Q: What does LDA+U give for titanium orthosilicate (space group Pmmm, No. 47)?
A: The harmonic average of the effective mass of holes over crystal directions is 1.795 m_e.

Task: estimate the PBEsol result for SrCaZn2O4 (space group Pmn2_1, No. 31) (remark: doubtful).
Answer: harmonic average of the effective mass of holes over crystal directions 2.530 m_e

Task: estimate the r²SCAN+rVV10 result for Ba4Sr3CaTe8 (space group R-3m, No. 166).
Answer: harmonic average of the effective mass of holes over crystal directions 0.434 m_e

Task: estimate the r²SCAN+rVV10 result for CdHg2Zn2Se5 (space group R3m, No. 160) (remark: doubtful: the gap is so narrow that the bands may be inverted).
Answer: harmonic average of the effective mass of holes over crystal directions 0.103 m_e